First-principles data

DFT-r2SCAN predicts that monoclinic ordered TiTa0.5Nb0.5C2 (P2/m) has an Im ε_inter at ħω = 3 eV of 15 and an Im ε_inter at ħω = 5 eV of 11.

DFT-r2SCAN predicts that hexagonal Y3PtZn3Si2 (P-62m) has an Im ε_inter at ħω = 0.5 eV of 23, an Im ε_inter at ħω = 0.75 eV of 29, an Im ε_inter at ħω = 1 eV of 28, an Im ε_inter at ħω = 1.25 eV of 22, an Im ε_inter at ħω = 1.5 eV of 16 and an Im ε_inter at ħω = 2 eV of 20.

DFT-r2SCAN predicts that tetragonal PdPt4InGe (P4/mmm) has an Im ε_inter at ħω = 3 eV of 13 and an Im ε_inter at ħω = 5 eV of 6.1.

DFT-r2SCAN gives monoclinic Cu3AuAl2 (C2/m) an Im ε_inter at ħω = 3 eV of 12 and an Im ε_inter at ħω = 5 eV of 6.3.

DFT-r2SCAN gives orthorhombic Mg2Ir2Si (Immm) an Im ε_inter at ħω = 3 eV of 8.3 and an Im ε_inter at ħω = 5 eV of 8.6.

DFT-r2SCAN predicts that rhombohedral Ca2LaAg2Al7 (R-3m) has an Im ε_inter at ħω = 3 eV of 16 and an Im ε_inter at ħω = 5 eV of 5.1.

DFT-r2SCAN gives tetragonal SrLaIn6 (P4/mmm) an Im ε_inter at ħω = 0.5 eV of 52, an Im ε_inter at ħω = 0.75 eV of 62, an Im ε_inter at ħω = 1 eV of 54, an Im ε_inter at ħω = 1.25 eV of 47, an Im ε_inter at ħω = 1.5 eV of 35 and an Im ε_inter at ħω = 2 eV of 17.

DFT-r2SCAN predicts that tetragonal YRu2Ga2 (I4/mmm) has an Im ε_inter at ħω = 3 eV of 10 and an Im ε_inter at ħω = 5 eV of 6.8.

DFT-r2SCAN predicts that Hf4ON (P21/c) has an Im ε_inter at ħω = 0.5 eV of 31, an Im ε_inter at ħω = 0.75 eV of 30, an Im ε_inter at ħω = 1 eV of 30, an Im ε_inter at ħω = 1.25 eV of 25, an Im ε_inter at ħω = 1.5 eV of 19 and an Im ε_inter at ħω = 2 eV of 13.

DFT-r2SCAN predicts that orthorhombic Yb2Pt (Pnma) has an Im ε_inter at ħω = 3 eV of 6.3 and an Im ε_inter at ħω = 5 eV of 5.3.

DFT-r2SCAN predicts that hexagonal Sc3CoAl3Si2 (P-62m) has an Im ε_inter at ħω = 3 eV of 19 and an Im ε_inter at ħω = 5 eV of 9.1.

DFT-r2SCAN gives hexagonal Eu2IrGa3 (P6_3/mmc) an Im ε_inter at ħω = 0.5 eV of 59, an Im ε_inter at ħω = 0.75 eV of 41, an Im ε_inter at ħω = 1 eV of 27, an Im ε_inter at ħω = 1.25 eV of 26, an Im ε_inter at ħω = 1.5 eV of 24 and an Im ε_inter at ħω = 2 eV of 18.

DFT-r2SCAN predicts that Sc4Rh3Ge (Pmmm) has an Im ε_inter at ħω = 0.5 eV of 92, an Im ε_inter at ħω = 0.75 eV of 51, an Im ε_inter at ħω = 1 eV of 38, an Im ε_inter at ħω = 1.25 eV of 32, an Im ε_inter at ħω = 1.5 eV of 19 and an Im ε_inter at ħω = 2 eV of 9.7.

r2SCAN+rVV10 predicts that CuInPoSe (I212121) has an Im ε_inter at ħω = 3 eV of 7.2 and an Im ε_inter at ħω = 5 eV of 9.9.

DFT-r2SCAN gives hexagonal SnTaS2 (P-6m2) an Im ε_inter at ħω = 0.5 eV of 16, an Im ε_inter at ħω = 0.75 eV of 5.9, an Im ε_inter at ħω = 1 eV of 13, an Im ε_inter at ħω = 1.25 eV of 10, an Im ε_inter at ħω = 1.5 eV of 9.0 and an Im ε_inter at ħω = 2 eV of 9.4.

DFT-r2SCAN predicts that tetragonal LaRhAl5 (P4/mmm) has an Im ε_inter at ħω = 0.5 eV of 30, an Im ε_inter at ħω = 0.75 eV of 26, an Im ε_inter at ħω = 1 eV of 24, an Im ε_inter at ħω = 1.25 eV of 25, an Im ε_inter at ħω = 1.5 eV of 19 and an Im ε_inter at ħω = 2 eV of 18.